Task: estimate the hybrid DFT (HSE06) result for interstitial O near the interface of amorphous HfO2 on amorphous SiO2 (0.7 Å into the amorphous SiO2 from interface 2, bonded to 1 Hf + 1 Si at charge 0, bonded to 2 Hf + 1 Si at charge -2) (remark: one site in one model; the defect moves or rebonds away from this site; its depth differs with its charge; this method missed its lab check).
Answer: trap energy ET − EV for the 0/-2 transition, with respect to the a-HfO₂ valence band 1.89 eV, separation between the amorphous HfO₂ conduction-band edge and the 0/-2 trap level, EC − Et 3.66 eV, trap energy ET − EV for the 0/-2 transition, with respect to the a-SiO₂ valence band 2.36 eV and separation between the amorphous SiO₂ conduction-band edge and the 0/-2 trap level, EC − Et 5.11 eV